Relaxed structures from a DFT study of Sn on Zn's site in ZnS (F-43m)

They can include metastable forms and reference structures, such as a clean host or a free molecule. Learned potentials proposed many of the starting structures, and made any amorphous part.

A periodic cell (S128SnZn127, charge +2), relaxed in HSE06:
256
Lattice="-10.8506 10.8506 10.8506 10.8506 -10.8506 10.8506 10.8506 10.8506 -10.8506" pbc="T T T"
S 9.457 9.458 -9.457
Zn 10.923 8.055 -8.055
Zn 8.055 10.923 -8.055
S 9.483 6.776 -6.776
S 6.776 9.483 -6.776
Zn 5.428 5.428 -5.428
Zn 10.853 5.411 -5.411
Zn 8.136 8.136 -5.403
Zn 5.411 10.853 -5.411
S 4.069 4.069 -4.069
S 9.49 4.067 -4.067
S 14.917 4.071 -4.071
S 6.779 6.779 -4.066
S 12.202 6.779 -4.066
S 4.066 9.49 -4.067
S 9.492 9.492 -4.061
S 6.779 12.203 -4.066
S 4.071 14.917 -4.071
Zn 5.454 2.731 -2.731
Zn 10.851 2.712 -2.711
Zn 16.253 2.714 -2.714
Zn 8.142 5.428 -2.71
Zn 13.56 5.422 -2.708
Zn 2.731 5.455 -2.731
Zn 5.428 8.142 -2.71
Zn 10.852 8.135 -2.7
Zn 2.711 10.851 -2.711
Zn 8.135 10.852 -2.7
Zn 5.422 13.561 -2.708
Zn 2.714 16.254 -2.714
S 4.087 1.357 -1.357
S 9.495 1.356 -1.356
S 14.912 1.358 -1.358
S 1.357 4.087 -1.357
S 6.784 4.071 -1.352
S 12.204 4.069 -1.357
S 4.071 6.784 -1.352
S 9.493 6.781 -1.354
S 1.356 9.495 -1.356
S 6.781 9.493 -1.354
S 4.069 12.204 -1.357
S 1.358 14.912 -1.358
Zn 2.795 2.795 -0.073
Sn 0 0 0
Zn 5.466 0 0
Zn 10.85 0 0
Zn 16.235 0 0
Zn 8.15 2.716 -0.002
Zn 13.551 2.715 0.002
Zn 5.439 5.439 -0.002
Zn 10.85 5.425 0
Zn 0 5.466 0
Zn 2.715 8.15 -0.002
Zn 8.139 8.139 0
Zn 0 10.85 0
Zn 5.425 10.851 0
Zn 2.715 13.551 0.002
Zn 0 16.235 0
S 4.087 -1.357 1.357
S 9.495 -1.356 1.356
S 14.912 -1.358 1.358
S 1.393 1.393 1.393
S 6.789 1.358 1.358
S 12.205 1.356 1.356
S 17.613 1.357 1.357
S -1.357 4.087 1.357
S 4.074 4.074 1.367
S 9.496 4.069 1.357
S 14.917 4.071 1.352
S 1.358 6.789 1.358
S 6.783 6.784 1.361
S 12.208 6.781 1.354
S -1.357 9.495 1.356
S 4.069 9.497 1.357
S 9.494 9.494 1.355
S 1.356 12.206 1.356
S 6.781 12.208 1.354
S -1.358 14.912 1.358
S 4.071 14.917 1.352
S 1.357 17.614 1.357
Zn 5.455 -2.731 2.731
Zn 10.85 -2.712 2.712
Zn 16.253 -2.714 2.714
Zn 8.15 -0.002 2.716
Zn 13.551 0.002 2.716
Zn 5.447 2.714 2.714
Zn 10.85 2.712 2.712
Zn 16.246 2.731 2.731
Zn 2.714 5.448 2.714
Zn 8.14 5.423 2.708
Zn 13.558 5.428 2.71
Zn -2.731 5.455 2.731
Zn -0.002 8.15 2.716
Zn 5.422 8.141 2.708
Zn 10.849 8.135 2.701
Zn 8.135 10.849 2.701
Zn -2.712 10.851 2.712
Zn 2.711 10.85 2.712
Zn 0.001 13.551 2.716
Zn 5.428 13.559 2.71
Zn 2.731 16.246 2.731
Zn -2.714 16.253 2.714
Zn 2.795 -0.073 2.796
Zn -0.073 2.795 2.795
S 4.069 -4.069 4.069
S 9.49 -4.067 4.067
S 14.917 -4.071 4.071
S 1.357 -1.357 4.088
S 6.784 -1.352 4.071
S 12.204 -1.357 4.07
S -1.357 1.357 4.088
S 4.074 1.367 4.074
S 9.497 1.357 4.07
S 14.917 1.352 4.071
S -4.069 4.069 4.069
S 1.367 4.074 4.074
S 6.784 4.071 4.071
S 12.211 4.067 4.067
S -1.352 6.784 4.071
S 4.071 6.784 4.071
S 9.498 6.779 4.067
S -4.067 9.49 4.067
S 1.357 9.497 4.07
S 6.779 9.499 4.067
S -1.358 12.204 4.07
S 4.067 12.211 4.067
S -4.071 14.917 4.071
S 1.352 14.917 4.071
Zn 5.428 -5.429 5.429
Zn 10.853 -5.412 5.412
Zn 8.142 -2.71 5.428
Zn 13.56 -2.708 5.423
Zn 5.439 -0.003 5.439
Zn 10.85 0 5.425
Zn 2.714 2.714 5.448
Zn 8.14 2.708 5.423
Zn 13.558 2.71 5.428
Zn -5.429 5.428 5.429
Zn -0.003 5.439 5.439
Zn 5.422 5.422 5.422
Zn 10.848 5.411 5.412
Zn -2.71 8.142 5.428
Zn 2.708 8.141 5.423
Zn 8.119 8.12 5.396
Zn 5.411 10.848 5.412
Zn -5.412 10.853 5.412
Zn 0 10.85 5.426
Zn -2.708 13.56 5.423
Zn 2.71 13.559 5.428
Zn 2.731 -2.731 5.455
Zn 0 0 5.466
Zn -2.731 2.731 5.455
S 9.483 -6.777 6.776
S 6.779 -4.066 6.78
S 12.202 -4.067 6.78
S 4.071 -1.352 6.784
S 9.493 -1.354 6.781
S 1.358 1.358 6.79
S 6.784 1.361 6.784
S 12.208 1.354 6.781
S -1.352 4.071 6.784
S 4.071 4.071 6.785
S 9.498 4.066 6.78
S -4.067 6.78 6.78
S 1.36 6.784 6.784
S 6.781 6.782 6.782
S 12.217 6.776 6.777
S -6.777 9.484 6.777
S -1.354 9.493 6.781
S 4.066 9.498 6.78
S 9.494 9.494 6.763
S -4.067 12.202 6.78
S 1.354 12.208 6.781
S 6.776 12.217 6.777
Zn 10.923 -8.055 8.055
Zn 8.136 -5.403 8.137
Zn 5.428 -2.71 8.143
Zn 10.852 -2.701 8.135
Zn 8.139 0 8.139
Zn 5.422 2.708 8.141
Zn 10.848 2.701 8.135
Zn -2.71 5.428 8.143
Zn 2.708 5.422 8.141
Zn 8.119 5.396 8.12
Zn -5.403 8.137 8.137
Zn -0.001 8.139 8.139
Zn 5.396 8.12 8.12
Zn 10.778 8.055 8.056
Zn 2.7 10.849 8.135
Zn 8.055 10.778 8.055
Zn -8.056 10.923 8.055
Zn -2.701 10.852 8.135
Zn 2.715 -0.002 8.15
Zn -0.002 2.716 8.15
S 9.457 -9.458 9.458
S 6.776 -6.777 9.484
S 4.067 -4.067 9.49
S 9.492 -4.061 9.493
S 1.356 -1.356 9.496
S 6.781 -1.354 9.494
S -1.357 1.356 9.496
S 4.069 1.357 9.497
S 9.494 1.355 9.495
S -4.067 4.067 9.49
S 1.357 4.069 9.497
S 6.779 4.066 9.499
S -6.777 6.776 9.484
S -1.354 6.781 9.494
S 4.066 6.779 9.499
S 9.494 6.763 9.494
S -9.458 9.457 9.458
S -4.062 9.492 9.493
S 1.355 9.494 9.495
S 6.763 9.494 9.494
Zn 8.135 2.7 10.849
Zn 5.411 5.411 10.848
Zn 2.7 8.135 10.849
Zn 8.056 8.056 10.779
Zn 8.055 -8.055 10.924
Zn 5.411 -5.412 10.853
Zn 2.711 -2.712 10.851
Zn 8.135 -2.701 10.853
Zn 0 0 10.851
Zn 5.425 0 10.851
Zn -2.712 2.712 10.851
Zn 2.711 2.712 10.851
Zn -5.412 5.411 10.853
Zn 0 5.425 10.851
Zn -8.055 8.055 10.924
Zn -2.701 8.135 10.853
S 6.779 -4.067 12.203
S 4.069 -1.357 12.205
S 1.356 1.356 12.206
S 6.781 1.354 12.208
S -1.358 4.069 12.205
S 4.067 4.067 12.212
S -4.067 6.779 12.203
S 1.353 6.781 12.208
S 6.776 6.776 12.218
Zn 5.422 -2.708 13.561
Zn 2.715 0.002 13.551
Zn 0.001 2.716 13.551
Zn 5.428 2.71 13.559
Zn -2.708 5.422 13.561
Zn 2.71 5.428 13.559
S 4.071 -4.071 14.917
S 1.358 -1.358 14.912
S -1.358 1.358 14.912
S 4.071 1.352 14.917
S -4.071 4.071 14.917
S 1.352 4.071 14.917
Zn 0 0 16.236
Zn 2.731 2.731 16.247
Zn 2.714 -2.714 16.254
Zn -2.714 2.714 16.254
S 1.357 1.357 17.614

A periodic cell (S128SnZn127, charge +1, net moment 1 μB), relaxed in HSE06:
256
Lattice="-10.8506 10.8506 10.8506 10.8506 -10.8506 10.8506 10.8506 10.8506 -10.8506" pbc="T T T"
Zn 10.844 10.853 -10.845
S 9.491 9.494 -9.492
Zn 10.851 8.143 -8.138
Zn 8.137 10.851 -8.138
S 9.495 6.784 -6.78
S 6.783 9.494 -6.784
S 6.78 14.919 -6.78
Zn 5.415 5.442 -5.416
Zn 10.855 5.444 -5.42
Zn 8.137 8.143 -5.424
Zn 10.844 10.85 -5.431
Zn 5.43 10.853 -5.431
Zn 8.137 13.559 -5.424
Zn 5.419 16.258 -5.42
S 14.926 4.075 -4.064
S 6.783 6.784 -4.068
S 12.211 6.79 -4.064
S 4.078 9.492 -4.079
S 9.493 9.495 -4.069
S 6.781 12.207 -4.069
S 4.063 14.913 -4.064
S 9.506 4.098 -4.041
Zn 5.415 2.723 -2.697
Zn 10.855 2.719 -2.694
Zn 2.712 5.425 -2.713
Zn 8.133 5.447 -2.691
Zn 13.563 5.426 -2.712
Zn 5.428 8.142 -2.713
Zn 10.846 8.142 -2.712
Zn 2.733 10.855 -2.734
Zn 8.137 10.851 -2.713
Zn 5.428 13.561 -2.712
Zn 2.711 16.276 -2.712
S 4.067 1.354 -1.354
S 9.495 1.358 -1.355
S 1.361 4.062 -1.361
S 6.783 4.07 -1.354
S 4.076 6.777 -1.361
S 1.384 9.482 -1.384
S 6.781 9.496 -1.356
S 4.07 12.205 -1.357
S 1.354 14.919 -1.355
S 14.929 1.36 -1.346
S 12.211 4.075 -1.349
S 9.496 6.792 -1.346
S 6.778 14.91 -1.347
S 4.063 17.628 -1.349
S 1.346 20.343 -1.346
Zn 0.072 10.882 -0.073
Zn 5.424 0.001 0.005
Zn 10.851 0 0.005
Zn 16.281 -0.001 0.006
Zn 2.712 2.71 0.003
Zn 8.137 2.714 0.005
Zn 13.563 2.71 0.003
Zn 18.987 2.709 -0.001
Zn 0.005 5.408 -0.006
Zn 5.428 5.426 0.003
Zn 10.846 5.426 0.003
Zn 16.266 5.41 -0.009
Zn 2.73 8.133 -0.006
Zn 8.135 8.145 0.006
Zn 13.547 8.129 -0.009
Zn 5.429 10.852 -0.001
Zn 10.845 10.851 -0.001
Zn 2.727 13.573 -0.009
Zn 8.139 13.558 0.006
Zn 0.008 16.292 -0.009
S -1.233 9.37 1.232
S 1.384 6.754 1.344
S 4.069 -1.355 1.357
S 9.491 -1.353 1.355
S 14.919 -1.355 1.357
S 1.355 1.356 1.357
S 6.783 1.354 1.355
S 12.206 1.356 1.357
S 17.634 1.358 1.359
S -1.356 4.068 1.355
S 4.078 4.06 1.354
S 9.493 4.069 1.357
S 14.918 4.067 1.359
S 6.781 6.783 1.357
S 12.204 6.781 1.359
S 4.069 9.494 1.355
S 9.494 9.497 1.359
S 1.363 12.209 1.355
S 6.78 12.205 1.359
S -1.356 14.927 1.355
S 4.07 14.921 1.359
S 1.356 17.635 1.359
Zn 5.43 -2.706 2.711
Zn 10.844 -2.706 2.714
Zn 16.274 -2.708 2.713
Zn 2.712 0.001 2.713
Zn 8.137 0.001 2.713
Zn 13.562 0.001 2.713
Zn 0 2.709 2.713
Zn 5.43 2.707 2.714
Zn 10.844 2.707 2.711
Zn 16.274 2.709 2.712
Zn -2.713 5.408 2.713
Zn 2.733 5.405 2.716
Zn 8.137 5.426 2.713
Zn 13.542 5.405 2.709
Zn 0.072 8.066 2.743
Zn 5.429 8.138 2.713
Zn 10.845 8.138 2.712
Sn -2.712 10.852 2.712
Zn 2.73 10.851 2.713
Zn 8.137 10.851 2.713
Zn 0.072 13.636 2.682
Zn 5.429 13.565 2.712
Zn -2.713 16.294 2.713
Zn 2.733 16.298 2.709
S 4.078 -4.058 4.072
S 9.493 -4.068 4.068
S 14.918 -4.066 4.067
S 1.355 -1.355 4.068
S 6.783 -1.353 4.07
S 12.206 -1.355 4.069
S -1.36 1.358 4.067
S 4.069 1.356 4.068
S 9.491 1.355 4.07
S 14.919 1.356 4.068
S 1.356 4.068 4.067
S 6.782 4.069 4.068
S 12.196 4.06 4.072
S -1.356 6.775 4.071
S 4.07 6.781 4.067
S 9.493 6.783 4.068
S 14.891 6.755 4.082
S 1.363 9.493 4.071
S 6.78 9.497 4.067
S 12.205 9.494 4.07
S 4.07 12.209 4.07
S -4.071 14.928 4.071
S 1.384 14.948 4.082
S -4.192 9.373 4.191
S -1.233 12.332 4.194
Zn 2.712 -2.709 5.422
Zn 8.137 -2.713 5.421
Zn 13.563 -2.709 5.422
Zn 5.424 0 5.421
Zn 10.851 0.001 5.421
Zn 2.711 2.71 5.422
Zn 8.137 2.714 5.421
Zn 13.562 2.71 5.422
Zn 0.008 5.41 5.435
Zn 5.428 5.426 5.422
Zn 10.846 5.426 5.422
Zn 2.727 8.129 5.435
Zn 8.139 8.145 5.419
Zn 13.544 8.133 5.431
Zn 5.429 10.851 5.426
Zn 10.845 10.852 5.426
Zn 2.73 13.569 5.431
Zn 8.135 13.558 5.419
Zn -2.683 8.066 5.497
Zn 0.072 10.82 5.498
Zn -5.498 10.882 5.498
Zn -2.744 13.637 5.498
S 6.783 -4.069 6.78
S 12.211 -4.074 6.774
S 4.067 -1.353 6.78
S 9.495 -1.357 6.78
S 1.345 1.36 6.772
S 6.78 1.358 6.78
S 12.207 1.354 6.78
S -1.36 4.068 6.783
S 4.063 4.075 6.774
S 9.491 4.07 6.78
S -4.082 6.755 6.809
S 1.354 6.784 6.78
S 6.778 6.792 6.772
S 12.199 6.777 6.787
S -6.81 9.482 6.809
S -1.356 9.493 6.789
S 4.07 9.497 6.783
S 9.493 9.496 6.781
S -4.071 12.209 6.789
S 1.384 12.22 6.81
S 6.781 12.207 6.781
S -6.781 14.919 6.78
Zn 8.134 -5.446 8.117
Zn 5.415 -2.721 8.122
Zn 10.855 -2.718 8.12
Zn 2.691 -0.003 8.117
Zn 8.137 0.001 8.12
Zn -0.004 2.71 8.138
Zn 5.419 2.719 8.12
Zn 10.859 2.722 8.122
Zn 2.711 5.426 8.138
Zn 8.141 5.447 8.117
Zn 5.428 8.142 8.138
Zn 10.846 8.142 8.138
Zn 8.137 10.851 8.138
Zn 5.428 13.561 8.138
Zn -2.71 5.405 8.159
Zn -5.432 8.133 8.156
Zn 0.008 8.129 8.154
Zn 2.733 10.848 8.159
Zn -8.16 10.855 8.159
Zn -2.714 10.851 8.156
S 9.493 -9.494 9.495
S 6.783 -6.783 9.493
S 4.07 -4.067 9.496
S 9.506 -4.097 9.466
S 1.353 -1.353 9.493
S 6.779 -1.357 9.487
S -1.358 1.356 9.495
S 4.04 1.37 9.466
S 9.495 1.358 9.487
S 1.348 4.075 9.489
S 6.768 4.097 9.466
S -1.36 6.781 9.496
S 4.063 6.79 9.489
S 9.491 6.784 9.494
S -4.071 9.494 9.496
S 1.356 9.497 9.497
S 6.782 9.495 9.495
Zn 8.106 -2.785 10.778
Zn 5.352 -0.03 10.778
Zn 2.694 2.719 10.845
Zn 8.168 2.786 10.778
Zn 5.419 5.444 10.845
Zn 8.138 8.143 10.85
Zn -5.423 5.426 10.854
Zn -0.004 5.426 10.854
Zn -8.139 8.142 10.854
Zn -2.713 8.138 10.855
Zn 2.711 8.142 10.854
S 6.656 1.48 12.083
S 6.779 -4.076 12.205
S 4.06 -1.357 12.205
S 1.354 1.358 12.206
S -1.358 4.069 12.208
S 4.04 4.098 12.194
S -4.069 6.783 12.208
S 1.345 6.792 12.204
S 6.78 6.784 12.206
Zn 5.352 -2.784 13.532
Zn 2.694 0.001 13.563
Zn -0.006 2.714 13.564
Zn 5.352 2.786 13.594
Zn -2.714 5.426 13.563
Zn 2.691 5.447 13.567
S -1.356 1.354 14.917
S 4.06 1.359 14.921
S -4.069 4.069 14.919
S 1.353 4.07 14.917
Zn 2.696 2.722 16.285
Zn -5.423 5.426 16.273
Zn -0.004 5.426 16.273
S 1.353 1.354 17.633
S -1.354 4.059 17.622
Zn -0.004 2.71 18.988

A periodic cell (S128SnZn127), relaxed in HSE06:
256
Lattice="-10.8506 10.8506 10.8506 10.8506 -10.8506 10.8506 10.8506 10.8506 -10.8506" pbc="T T T"
S 9.288 9.288 -9.288
Zn 10.851 8.068 -8.069
Zn 8.069 10.851 -8.069
S 9.482 6.729 -6.73
S 6.73 9.482 -6.73
Zn 5.423 5.423 -5.423
Zn 10.857 5.395 -5.396
Zn 8.13 8.13 -5.415
Zn 5.396 10.857 -5.396
S 4.068 4.068 -4.068
S 9.494 4.051 -4.051
S 14.909 4.078 -4.078
S 6.775 6.775 -4.059
S 12.208 6.782 -4.068
S 4.051 9.494 -4.051
S 9.495 9.495 -4.075
S 6.782 12.208 -4.068
S 4.078 14.909 -4.078
Zn 5.432 2.716 -2.716
Zn 10.855 2.702 -2.702
Zn 16.265 2.723 -2.723
Zn 2.716 5.432 -2.716
Zn 8.142 5.424 -2.711
Zn 13.561 5.429 -2.711
Zn 5.424 8.142 -2.711
Zn 10.851 8.14 -2.717
Zn 2.702 10.855 -2.702
Zn 8.14 10.851 -2.717
Zn 5.429 13.561 -2.711
Zn 2.723 16.265 -2.723
S 4.07 1.361 -1.361
S 9.492 1.352 -1.353
S 14.925 1.358 -1.359
S 1.361 4.07 -1.361
S 6.786 4.071 -1.357
S 12.209 4.068 -1.355
S 4.071 6.785 -1.357
S 9.498 6.784 -1.359
S 1.353 9.492 -1.353
S 6.785 9.498 -1.359
S 4.069 12.209 -1.355
S 1.359 14.925 -1.359
Sn 0.002 0.002 -0.002
Zn 5.424 0.001 -0.001
Zn 10.852 0.001 -0.001
Zn 16.279 0.001 -0.001
Zn 8.136 2.713 0
Zn 13.567 2.713 -0.002
Zn 2.785 2.784 0
Zn 0.001 5.424 -0.001
Zn 10.852 5.426 -0.001
Zn 5.458 5.458 -0.006
Zn 2.713 8.136 0
Zn 8.151 8.151 -0.005
Zn 0.001 10.852 -0.001
Zn 5.427 10.852 -0.001
Zn 2.713 13.567 -0.002
Zn 0.001 16.279 -0.001
S 9.492 -1.35 1.35
S 12.212 1.352 1.35
S -1.35 9.492 1.35
S 1.352 12.212 1.35
S 4.071 -1.359 1.359
S 14.925 -1.356 1.356
S 6.779 1.358 1.356
S 17.633 1.361 1.358
S -1.359 4.071 1.359
S 4.124 4.124 1.369
S 9.494 4.068 1.352
S 14.918 4.071 1.355
S 1.359 6.778 1.356
S 6.802 6.802 1.356
S 12.205 6.784 1.356
S 4.069 9.494 1.352
S 9.501 9.501 1.359
S 6.785 12.205 1.356
S -1.356 14.925 1.356
S 4.071 14.918 1.355
S 1.361 17.633 1.358
S 1.566 1.566 1.564
Zn 5.432 -2.714 2.714
Zn 10.855 -2.699 2.699
Zn 16.266 -2.721 2.72
Zn 8.136 0.002 2.71
Zn 13.567 0 2.71
Zn 5.438 2.723 2.721
Zn 10.848 2.702 2.699
Zn 16.272 2.716 2.714
Zn -2.714 5.432 2.714
Zn 2.723 5.438 2.721
Zn 8.143 5.429 2.709
Zn 13.562 5.424 2.708
Zn 0.002 8.136 2.71
Zn 5.429 8.142 2.709
Zn 10.853 8.14 2.714
Zn 2.702 10.848 2.699
Zn -2.699 10.855 2.699
Zn 8.14 10.853 2.714
Zn 0 13.567 2.71
Zn 5.424 13.562 2.708
Zn -2.72 16.265 2.72
Zn 2.716 16.272 2.714
Zn 2.785 0.003 2.783
Zn 0.003 2.785 2.783
S 9.494 -4.048 4.048
S 12.21 4.051 4.048
S -4.048 9.494 4.048
S 4.051 12.209 4.048
S 4.068 -4.065 4.065
S 14.909 -4.076 4.075
S 1.361 -1.359 4.068
S 6.786 -1.355 4.069
S 12.209 -1.353 4.066
S -1.358 1.361 4.068
S 4.124 1.371 4.122
S 9.494 1.355 4.066
S 14.918 1.357 4.069
S -4.065 4.068 4.065
S 1.371 4.124 4.122
S 6.795 4.078 4.075
S -1.355 6.786 4.069
S 4.078 6.794 4.075
S 9.496 6.782 4.065
S 1.355 9.494 4.066
S 6.782 9.496 4.065
S -1.352 12.209 4.066
S -4.075 14.909 4.075
S 1.357 14.918 4.069
Zn 5.423 -5.421 5.421
Zn 10.857 -5.393 5.393
Zn 2.716 -2.714 5.43
Zn 8.142 -2.708 5.422
Zn 13.561 -2.709 5.426
Zn 0.001 0.001 5.422
Zn 10.852 0.001 5.424
Zn -2.714 2.716 5.43
Zn 2.723 2.723 5.436
Zn 8.143 2.711 5.426
Zn 13.562 2.71 5.422
Zn -5.421 5.423 5.421
Zn 5.43 5.43 5.427
Zn 10.847 5.395 5.392
Zn -2.708 8.142 5.422
Zn 2.711 8.142 5.426
Zn 8.137 8.137 5.419
Zn 5.395 10.847 5.393
Zn -5.393 10.857 5.393
Zn 0.001 10.852 5.424
Zn -2.709 13.561 5.426
Zn 2.711 13.562 5.422
Zn 5.458 -0.004 5.455
Zn -0.004 5.458 5.455
S 9.482 -6.727 6.727
S 12.222 6.729 6.726
S -6.727 9.482 6.727
S 6.729 12.222 6.726
S 6.775 -4.056 6.773
S 12.208 -4.065 6.779
S 4.071 -1.355 6.783
S 9.498 -1.356 6.782
S 1.359 1.358 6.776
S 6.802 1.359 6.8
S 12.206 1.359 6.782
S -1.355 4.071 6.783
S 4.078 4.078 6.792
S 9.496 4.067 6.779
S -4.056 6.775 6.773
S 1.359 6.802 6.8
S 6.785 6.785 6.783
S -1.356 9.498 6.782
S 4.068 9.496 6.779
S 9.492 9.492 6.78
S -4.065 12.208 6.779
S 1.359 12.205 6.782
Zn 10.85 -8.066 8.066
Zn 8.13 -5.412 8.127
Zn 5.424 -2.708 8.139
Zn 10.851 -2.714 8.138
Zn 2.713 0.002 8.134
Zn 8.151 -0.002 8.149
Zn 0.002 2.713 8.134
Zn 5.429 2.711 8.14
Zn 10.853 2.717 8.138
Zn -2.708 5.424 8.139
Zn 2.711 5.429 8.14
Zn 8.137 5.421 8.134
Zn -5.412 8.13 8.127
Zn 5.421 8.137 8.134
Zn 10.853 8.068 8.065
Zn -0.002 8.151 8.149
Zn -8.066 10.85 8.066
Zn -2.714 10.851 8.138
Zn 2.717 10.853 8.138
Zn 8.068 10.853 8.065
S 9.286 -9.285 9.285
S -9.285 9.286 9.285
S 6.729 -6.726 9.479
S 9.495 -4.072 9.492
S 4.051 -4.048 9.492
S 1.352 -1.35 9.489
S 6.785 -1.356 9.496
S -1.35 1.352 9.489
S 4.069 1.355 9.492
S 9.501 1.361 9.498
S -4.048 4.051 9.492
S 1.355 4.068 9.492
S 6.782 4.067 9.493
S -6.726 6.729 9.479
S -1.356 6.784 9.496
S 4.068 6.782 9.494
S 9.492 6.782 9.489
S -4.072 9.495 9.492
S 1.361 9.501 9.498
S 6.782 9.492 9.489
Zn 8.068 -8.066 10.848
Zn 8.14 -2.714 10.848
Zn 0.001 0.001 10.849
Zn 5.427 0.001 10.849
Zn 2.702 2.702 10.846
Zn 0.001 5.426 10.849
Zn 5.396 5.395 10.845
Zn -8.065 8.068 10.848
Zn -2.714 8.14 10.848
Zn 5.395 -5.393 10.854
Zn 2.702 -2.699 10.853
Zn -2.699 2.702 10.853
Zn 8.14 2.717 10.85
Zn -5.393 5.395 10.854
Zn 2.717 8.14 10.85
Zn 8.069 8.069 10.85
S 6.782 -4.065 12.205
S 4.069 -1.352 12.207
S 1.352 1.352 12.209
S 6.785 1.359 12.203
S -1.352 4.068 12.207
S 4.051 4.051 12.207
S 6.73 6.729 12.219
S -4.065 6.782 12.205
S 1.359 6.784 12.203
Zn 5.429 -2.709 13.559
Zn 2.713 0 13.565
Zn 0 2.713 13.565
Zn 5.424 2.711 13.559
Zn -2.709 5.429 13.559
Zn 2.711 5.424 13.559
S 4.078 -4.076 14.907
S 1.359 -1.356 14.923
S -1.356 1.358 14.923
S 4.071 1.357 14.916
S -4.076 4.078 14.907
S 1.357 4.071 14.916
Zn 2.723 -2.721 16.263
Zn 0.001 0.001 16.277
Zn -2.721 2.723 16.263
Zn 2.716 2.716 16.269
S 1.361 1.361 17.631
